Computed values

[DFT-r2SCAN] ScAg (Pm-3m), on the lattice of LaAg: mean NN distance = 3.305 angstrom, Sc-site bond length averaged over the 8 nearest neighbours = 3.305 angstrom
[DFT-PBEsol] InNi3 (I4/mmm), on the lattice of TaNi3: mean NN distance = 2.538 angstrom, In-site bond length averaged over the 12 nearest neighbours = 2.563 angstrom
[DFT-r2SCAN] Rb2PtC2 (P-3m1), in the K2PtC2 lattice: mean NN distance = 2.099 angstrom, Rb-site bond length averaged over the 3 nearest neighbours = 3.002 angstrom
[DFT-PBEsol] Fe3Pt5 (Pm), on the lattice of Fe3Co5: mean NN distance = 2.313 angstrom, mean first-shell distance ⟨R⟩ for the Pt site = 2.546 angstrom